Calculated properties

Task: estimate the r²SCAN result for fcc Cu Σ11 (113)[1-10] symmetric tilt grain boundary containing Mn solute (solute coverage of one atom per 0.85 nm²) (remark: this method missed its lab check).
Answer: segregation energy from a substitutional site in bulk Cu (negative if bound) (most stable site) -0.13 eV